{"compound": "monoclinic ZrO2", "space_group": "P21/c", "system": "Si on Zr's site next to Y on Zr's site, charge 0, spin 1/2, about C1 symmetry, nucleus: Zr with 7 O at 2.05 to 2.27 Å, 2.27 Å from the atom with the most spin", "method": "DD-PBE0 on HSE06 geometries", "remark": "a lower, rearranged state exists; the isotropic part is numerically unsure by about 3 MHz; the isotropic part lacks core polarization", "a_iso(⁹¹Zr) [MHz]": 5.81}
{"compound": "a-In–Ga–Zn–O with cation ratio In:Ga:Zn = 2:1:3", "system": "O atom (bonded to 1 Ga and 3 Zn; 3.98 Å from the defect) at an O vacancy holding one H (charge +1; as H on metal; the missing O was bonded to 1 In, 1 Ga and 1 Zn; nearest metals Zn at 1.9 Å, In at 2.2 Å, In at 3.0 Å, Zn at 3.1 Å and Zn at 3.1 Å)", "method": "DFT-r2SCAN", "remark": "not checked against measurements; a learned potential made the glass; includes a lasting rearrangement of the glass; without the cell's charged background, about 0.2 eV higher per unit of positive charge; with the core hole its sign may differ", "O 1s binding energy shift without final-state effects, relative to the O average in the defect-free film [eV]": -0.50, "initial-state ΔBE(O 1s) vs. the same atom without the defect [eV]": -0.19}
{"compound": "(CH3)3CNH2 adsorbed on the Ir(111) surface with 1.9 preadsorbed Cp ligands per nm²", "system": "A = 1.61 nm²", "method": "r2SCAN+rVV10//rev-vdW-DF2", "remark": "the same calculation in rev-vdW-DF2 missed its lab check on clean surfaces; the layer has a lower arrangement that the search missed", "ΔE_ads (negative for stable adsorption) [eV]": -1.56}
{"compound": "hexagonal gallium mononitride", "system": "Pt_i center, charge +1, spin 1/2, about C1 symmetry, nucleus: Ga with 4 N at 1.89 to 2.05 Å and 1 Pt at 2.48 Å, 2.48 Å from the atom with the most spin", "method": "DD-PBE0 on HSE06 geometries", "CQ(⁶⁹Ga) [MHz]": -30.3, "N↑ − N↓ in the atom's Voronoi cell [electrons]": 0.003}
{"compound": "α-cristobalite SiO2(101) with 4.9 single silanols per nm²", "system": "band of the O-H stretch of hydrogen-bonded OH bonded to Si (the 3rd highest in wavenumber of 3 such; one mode per cell) at the reacting site after the step O-SiMe3* + Sn(NMe2)4 → O-Sn(NMe2)3* + SiMe3(NMe2) (earlier: SiMe3(NMe2) binds at O-H and loses NMe2 as HNMe2), 1.6 nm² cell", "method": "DFT-PBEsol", "remark": "not checked against measurements; the product may have lower forms", "IR intensity per cell with the field normal to the surface [km/mol]": 840}
{"compound": "α-aluminum(III) oxide", "system": "Ta_i center, total magnetization (μB): 0 for q = +3, 1 for q = +2, metastable minimum for q = +2", "method": "DD-r2SCAN", "remark": "one charge is never the lowest (negative U); it has rearranged away from the named sites; from an extrapolated curve; such barriers missed their lab check, and real ones can be far lower", "classical electron-capture energy barrier from the crossing of the configuration-coordinate curves, initial charge +3 [eV]": 1.44}
{"compound": "(111) face of copper, initially clean, with 9.1 Cl per nm² added", "system": "one impact of a neutral 15 eV Ar atom, normal incidence, impact parameters 0.84 Å to Cl (1.6 Å above the surface) and 0.17 Å to Cu (0.4 Å below), slab at 0 K, depth measured from the topmost host atom, positive inward", "method": "r2SCAN molecular dynamics", "remark": "one trajectory, not a mean", "distance between the projectile and the closest atom at time 1.3 fs [Å]": 3.69, "distance between the projectile and the closest atom at time 8.9 fs [Å]": 3.06, "distance between the projectile and the closest atom at time 16.6 fs [Å]": 2.45, "distance between the projectile and the closest atom at time 24.9 fs [Å]": 1.95, "distance between the projectile and the closest atom at time 31.1 fs [Å]": 1.86, "distance between the projectile and the closest atom at time 38.7 fs [Å]": 2.14}
{"compound": "a-InGaO (In:Ga = 1:5)", "system": "In atom (with a share of the trapped electrons; neighbours O at 2.11, 2.12 and 2.13 Å; nearest metal Ga at 2.62 Å; 5.15 Å from the defect) at an O vacancy holding one H (charge -1; as H on metal; the missing O was bonded to 3 Ga; nearest metals Ga at 1.8 Å, Ga at 1.8 Å, Ga at 2.6 Å, Ga at 3.4 Å and Ga at 3.5 Å)", "method": "LAK ΔSCF on r2SCAN geometries", "remark": "not checked against measurements; a learned potential made the glass; metals trap two of the electrons, and in HSE06 such forms are almost never as stable as charge +1; includes a lasting rearrangement of the glass; without the cell's charged background, about 0.2 eV higher per unit of positive charge", "ΔEB(In 3d) with respect to the pristine-film In average [eV]": -0.14}
{"compound": "CpRu(CO)2Et* → CpRu(CO)2(C2H4)* + H* on Ru(10-15) with 4.1 C2H5 per nm² preadsorbed", "system": "A = 1.69 nm²", "method": "optB88-vdW//rev-vdW-DF2", "remark": "the same calculation in rev-vdW-DF2 missed its lab check on clean surfaces' barriers; it binds differently on the clean surface", "change in transition-state energy from the clean surface, with both energies relative to the gas [eV]": 1.23}
{"compound": "monolayer-H-terminated 4H-SiC(000-1), one H per surface C atom, after adsorbing 6.1 H per nm²", "system": "removal of one surface atom as SiH4(g), cell area 0.98 nm²", "method": "r2SCAN+rVV10", "remark": "not checked against measurements; a rebuilt layer, which a real surface needn't reach; an upper bound; on the hexagonally stacked one of this polytype's two terraces", "minimum removal energy over the sites sampled, any ligands coming from the surface [eV]": 4.03}
{"compound": "Ni2Al3", "space_group": "P-3m1", "system": "P trapped at a vacancy of Al, the lowest of the inequivalent Al sites, P next to 5 Ni and 6 Al, including the vacancy's formation, P taken from PH3 with release of H2, removed Al referred to the pure element", "method": "r2SCAN+rVV10 on rescaled r2SCAN geometries", "remark": "not checked against measurements", "E_sol (no ZPE) [eV]": 0.28, "E_sol incl. r2SCAN ZPE [eV]": 0.08}
{"compound": "unsupported (100) thin film of fluorite-structured CeO2 (Fm-3m) with 6 cation layers", "system": "1 × (O → 2 Cl) per face per cell, cell area 29 Å²", "method": "r2SCAN+rVV10", "remark": "not checked against measurements", "mean bond length of surface chlorine with 2 cation neighbours [Å]": 2.74, "Bader partial charge averaged over surface chlorine atoms bridging 2 cations [e]": -0.59, "mean bond length of surface oxygen with 2 cation neighbours [Å]": 2.04, "Bader partial charge averaged over surface oxygen atoms bridging 2 cations [e]": -0.97, "mean bond length of surface oxygen with 4 cation neighbours [Å]": 2.39, "Bader partial charge averaged over surface oxygen atoms bridging 4 cations [e]": -1.22}
{"compound": "activated complex in the gas-phase protolytic reaction between SiH2Cl2 and CH3CH2OH that yields SiHCl2OCH2CH3 and H2", "system": "reaction path with 2S+1 = 1", "method": "ωB97X-D3(BJ)", "r_H–H (bond being formed) [Å]": 1.14, "MBO(H–H) for the bond being formed": 0.35}
{"compound": "monoclinic HfO2", "space_group": "P21/c", "system": "Sc on Hf's site, charge +1, spin 1, about C1 symmetry, nucleus: Sc with 7 O at 2.11 to 2.21 Å, part of the defect, 2.16 Å from the atom with the most spin", "method": "DFT-HSE06", "remark": "a lower, rearranged state exists", "N↑ − N↓ in the atom's Voronoi cell [electrons]": -0.016, "spin-up minus spin-down s occupation in the atom's PAW sphere [electrons]": -0.002, "p contribution to the site's PAW-sphere spin magnetisation [electrons]": -0.003, "integrated d spin density inside the atomic PAW sphere [electrons]": -0.017}
{"compound": "zinc-blende gallium monophosphide", "space_group": "F-43m", "system": "N_P–H_i center, charge +1, atom: N with 1 H at 1.03 Å and 3 Ga at 2.06 Å, part of the defect", "method": "DFT-r2SCAN", "ground-state Bader charge of N [e]": -1.28}
{"compound": "HfZrO4 (hafnium zirconate)", "space_group": "Pc", "system": "Al_Hf–Si_Hf center, polar orthorhombic phase, Hf and Zr in alternate (001) planes, charge -1, C1 symmetry, local vibrational mode: the highest of 3", "method": "HSE06 at r2SCAN's lattice", "remark": "its lab check passed, but had no case like this", "ω_harm [cm^-1]": 921}
{"compound": "a-GaZnO (Ga:Zn = 2:1)", "system": "O atom (bonded to 2 Ga and 1 Zn; 3.20 Å from the defect) at interstitial H (charge +1; as a hydroxyl; nearest metals Zn at 2.3 Å, Ga at 2.4 Å, Ga at 2.9 Å, Zn at 3.0 Å and Ga at 3.1 Å)", "method": "DFT-r2SCAN", "remark": "such values missed their lab check; a learned potential made the glass; includes a lasting rearrangement of the glass", "¹⁷O C_Q [MHz]": 5.27, "asymmetry parameter of the nuclear quadrupole interaction": 0.29}
{"compound": "a-GaZnO (Ga:Zn = 1:1)", "system": "Zn atom (bonded to 5 O; 3.07 Å from the defect) at interstitial H (charge -1; as H on metal; nearest metals Zn at 1.7 Å, Zn at 1.7 Å, Zn at 2.8 Å, Zn at 3.1 Å and Ga at 3.2 Å)", "method": "LAK on r2SCAN geometries", "remark": "such values missed their lab check; a learned potential made the glass; usually not the lowest form at this charge; the sign means little, as η is near 1", "electric quadrupole interaction constant C_Q(⁶⁷Zn) [MHz]": -7.0}
{"compound": "gaseous W(CO)4(PF3)", "system": "name: tetracarbonyl(trifluorophosphine)tungsten", "method": "G0W0@ωB97X-D3(BJ)//ωB97X-D3(BJ)", "remark": "not checked against measurements", "vertical ionization energy from occupied level 19 (counted from the HOMO, degenerate levels as one) [eV]": 22.5, "vertical ionization energy from occupied level 20 (counted from the HOMO, degenerate levels as one) [eV]": 33.7, "vertical ionization energy from occupied level 21 (counted from the HOMO, degenerate levels as one) [eV]": 34.8, "vertical ionization energy from occupied level 22 (counted from the HOMO, degenerate levels as one) [eV]": 38.3, "vertical ionization energy from occupied level 23 (counted from the HOMO, degenerate levels as one) [eV]": 39.8}
{"compound": "2H-molybdenum(IV) telluride", "system": "Ni_Mo center", "method": "r2SCAN+rVV10 with HSE06 band edges", "remark": "not converged with the cell's size; less sure for a partly filled d or f shell; a charge may not be stable; this method missed its lab check", "(+2/+1) CTL above the VBM [eV]": 0.12, "(+2/+1) CTL below the CBM [eV]": 1.07}
{"compound": "InP (F-43m) with Pb on 6.25% of the In sites (1.2×10²¹ cm⁻³)", "system": "periodic array of neutral dopants, at the undoped r2SCAN+rVV10 lattice, no spin-orbit coupling", "method": "LAK on r2SCAN geometries", "remark": "not checked against measurements; its carriers are neither clearly free nor bound", "calculated gap between occupied and unoccupied bands of the doped supercell at the sampled k-points [eV]": 0.042}
{"compound": "Ge on Si's site with added H near the interface of nitrided SiO2 on the polar faces of 4H-SiC", "system": "3.2 Å into the 4H-SiC from interface 1, the Si face, (0001), of 4H-SiC against nitrided SiO2", "method": "DFT-HSE06", "remark": "one site in one model", "net spin magnetic moment in charge state +1 [μ_B]": 0.00}
{"compound": "antipolar Hf0.5Zr0.5O2 (orthorhombic, Pbca, No. 61) with site occupancies of 6.25% Al (cation) and 3.12% H (anion)", "system": "fully relaxed Hf15Zr15Al2O62H2 supercell, one special quasi-random structure", "method": "DFT-r2SCAN", "remark": "not checked against measurements", "energy relative to the polar o-phase (Pca2_1) [meV per formula unit]": 4.5}
{"compound": "Si2N2O (amorphous)", "system": "reaction Si-O + CH3OH → Si-OCH3 + H-O of one molecule with one Si-O bond, selected typical bond: 1.61 Å, target Si coordination: 3 O and 1 N, leaving O coordination: 2 Si, bond angle at that O: 114°, reported for the reaction's final state", "method": "r2SCAN+rVV10", "remark": "a learned potential made the glass; the attacked bond doesn't fully break", "distance of the departing oxygen atom from the attacked silicon atom [Å]": 1.76, "separation between the Si under attack and the incoming molecule's O [Å]": 1.69, "O–H distance (O from the molecule, H the transferred atom) [Å]": 3.39, "distance d(O–H) between the leaving and transferred atoms [Å]": 1.03}
{"compound": "dissociation of adsorbed AlCl3 into AlCl2* and Cl* on the Al/Ni-terminated (110) surface of NiAl at a Cp precoverage of 3.7 nm⁻²", "system": "A = 1.64 nm²", "method": "rev-vdW-DF2", "remark": "this method missed its lab check on clean surfaces' barriers; the saddle has no imaginary mode on a rigid slab; any barrier to entering the layer is left out", "transition-state energy referenced to the vapor-phase reactant [eV]": -0.01}
{"compound": "the gas-phase oxidative addition IrCl(CO)2 + CH4 → IrH(CH3)Cl(CO)2", "method": "transition-state theory with Eckart tunneling on PBE0-D3(BJ)//ωB97X-D3(BJ)", "remark": "the same calculation in ωB97M-V missed its lab check on rates; may be far slower at low pressure", "log10 of the bimolecular rate constant in cm³/(molecule·s) at 100 °C (high-pressure limit)": -18.0, "log10 of the bimolecular rate constant in cm³/(molecule·s) at 200 °C (high-pressure limit)": -16.9, "log10 of the bimolecular rate constant in cm³/(molecule·s) at 300 °C (high-pressure limit)": -16.1, "log10 of the bimolecular rate constant in cm³/(molecule·s) at 400 °C (high-pressure limit)": -15.5}
{"compound": "normal As-As bond close to the interface between Al2O3 and the As-terminated GaAs(001) surface", "system": "1.0 Å into the GaAs from interface 1, the upper As-terminated (001) face of GaAs against Al2O3, total charge 0, reaction: among the atoms of As-As + HF, a step that breaks As-H and forms As-H", "method": "DFT-r2SCAN", "remark": "one path at one site in one model; a more direct path may be much lower; not checked against measurements", "forward energy barrier [eV]": 1.68, "Ea,rev [eV]": 1.09}
{"compound": "a-InGaO (In:Ga = 2:1)", "system": "Ga atom (bonded to 4 O; to 5 O without the defect; 2.18 Å from the defect) at an O vacancy (charge 0; the missing O was bonded to 2 In and 1 Ga; nearest metals In at 1.9 Å, In at 2.1 Å, Ga at 2.2 Å, In at 3.6 Å and In at 3.6 Å)", "method": "HSE06 on r2SCAN geometries", "remark": "such values missed their lab check; a learned potential made the glass; it may ionize in a larger cell", "quadrupole interaction constant C_Q of the ⁷¹Ga nucleus [MHz]": 22.1}
{"compound": "a-InZnO (In:Zn = 2:1)", "system": "O atom (bonded to 2 In and 2 Zn; 2.97 Å from the defect) at interstitial H (charge -1; as H on metal; nearest metals In at 1.8 Å, In at 1.9 Å, Zn at 2.9 Å, In at 3.0 Å and In at 3.2 Å)", "method": "LAK on r2SCAN geometries", "remark": "such values missed their lab check; a learned potential made the glass; usually not the lowest form at this charge", "¹⁷O C_Q [MHz]": -2.23}
{"compound": "bare AlN(10-10)", "system": "ordered monolayer of C6H6O (R-OH → RO* + H*, R = phenyl, H* on a surface anion), 3.24 molecules per nm², 1 per cell", "method": "BEEF-vdW on rev-vdW-DF2 geometries", "remark": "this kind of calculation missed its lab check; such changes were mostly too negative", "vacuum level shift ΔE_vac on coating, excluding band bending [eV]": -0.75}
{"compound": "Ru replacing Cu at the coincident-site interface formed by Al-terminated θ-CuAl2(001) and O-terminated α-quartz SiO2(0001)", "system": "one solute atom per 1.08 nm², with SiO2 strained 3.5% and -0.4% to fit a 3:5 surface-cell match at 15° rotation", "method": "DFT-r2SCAN", "remark": "not checked against measurements; an idealized interface, with no sites tried inside the SiO2; the partner has distorted; the conductor would break within itself first; the fracture surfaces are metastable; the bare oxygen-rich face may have a lower form", "free-surface segregation energy (substitutional, bulk CuAl2 reference, solute on the CuAl2 fracture face, negative = binding) [eV]": -0.43}
{"compound": "diffusion of the pair of substitutional Mo and a vacancy on Si sites along the (110) twin boundary in MnP-type NiSi", "method": "RPBE", "remark": "not checked against measurements", "defect formation energy at the boundary minus that of the same defect in bulk NiSi [eV]": -1.72}